compound  symmetry  theory  result
monoclinic As2Cs3KO5  Cm  r2SCAN shifted to the HSE06 gap  refractive index at 589 nm for light polarized at 34° to a 1.74; refractive index for 589 nm light polarised parallel to the b-axis 1.78; refractive index n for 589 nm light polarised at 42° to the c axis 1.86
HSO3F  P212121  r2SCAN+rVV10 shifted to the HSE06 gap  refractive index for 589 nm light polarised parallel to the a-axis 1.46; refractive index for 589 nm light polarised parallel to the b-axis 1.54; refractive index at 589 nm for light polarized along c 1.55
tetragonal BeGeLi2O4  I-4  r2SCAN shifted to the HSE06 gap  refractive index for 589 nm light polarised normal to the c axis 1.69; refractive index at 589 nm for light polarized along c 1.71
monoclinic HfNO3Ta  P2_1  r2SCAN shifted to the HSE06 gap  refractive index n for 589 nm light polarised at 20° to the c axis 2.37; refractive index at 589 nm for light polarized at 11° to a 2.42; refractive index for 589 nm light polarised parallel to the b-axis 2.49